{"formula": "free-standing brookite TiO2 nanosheet with (210) faces and 2 cation layers", "case": "Miller indices referred to a 9.2 × 5.4 × 5.1 Å cell, clean surface", "xc": "r2SCAN on r2SCAN+rVV10 geometries", "remark": "not checked against measurements; these methods wrongly put other TiO2 phases below rutile", "energy relative to the bulk rutile (P42/mnm) phase [meV per cation]": 422.0, "energy of the crystal that it was cut from relative to the bulk rutile (P42/mnm) phase [meV per cation]": -28.7}